| Formula | Case | Method | Remark | Bader charge of W (ground state) [e] | Bader charge of W (with the core hole, counting its charge) [e] |
|---|---|---|---|---|---|
| clean W(110) | surface W atom (bonded to 10 W, and to 2 C of the adsorbate; 0.1 Å above the adsorbate-free surface's top heavy atom) beside intact adsorbed Mo(C6H6)2, coverage 0.88 per nm² | r2SCAN on r2SCAN+rVV10 geometries | partly dissociated, with a bond stretched by over 18% | 0.29 | -0.31 |